{"formula": "a Si dangling bond (backed by three Si) near the interface of HfO2 on Si(001)", "case": "0.7 Å into the Si from interface 2, the lower (001) face of Si against HfO2, total charge +1, reaction: Si-H + H on an anion → bare Si + H2", "xc": "r2SCAN", "remark": "one path at one site in one model; may include a change elsewhere in the stack; the same calculation in HSE06 missed its lab check", "reactant-state energy measured from the separated neutral dangling bond, H2 in vacuum and a hole at the valence band maximum of silicon [eV]": -1.38, "transition-state energy relative to the isolated neutral dangling bond, gas-phase H2 and a hole at the Si valence-band maximum [eV]": 0.40, "energy of the reaction end point, taking the isolated charge-neutral dangling bond plus H2(g) plus a hole at the silicon VBM as zero [eV]": 0.34}